First-principles data

one HF molecule on free-standing monolayer h-BN with a triangular 16-atom hole (ten B and six N) whose 12 rim atoms are replaced by O (faces of the relaxed defect differ, and one is labelled the upper face) was studied in rev-vdW-DF2 on r²SCAN+rVV10 geometries (remark: r2SCAN+rVV10 missed its lab check on the few such cases measured; partly strain, at r2SCAN+rVV10's lattice constant; only a gas that has settled in a well meets a barrier), where its energy at the translocation transition state relative to the isolated gas species and membrane equals -0.265 eV.